Calculated properties

[hybrid DFT (HSE06)] melt-quenched amorphous Al3NO3, native nitrogen interstitial, mean over sites (remark: this method missed its lab check in oxides; a learned potential made the glass; often inside a band): vertical trap level above the valence band edge for q = -2 → -3 = 4.57 eV, unrelaxed charge transition level, energy below E_CBM, -2 → -3 in the -2 geometry = 0.00 eV
[DFT (r2SCAN)] a-Zr7B3 (remark: a learned potential made the glass): c_v (harmonic, 100 K) = 0.194 J/(g K), c_v (harmonic, 150 K) = 0.249 J/(g K), c_v (harmonic, 200 K) = 0.283 J/(g K), c_v (harmonic, 250 K) = 0.306 J/(g K), c_v (harmonic, 300 K) = 0.321 J/(g K), c_v (harmonic, 400 K) = 0.340 J/(g K)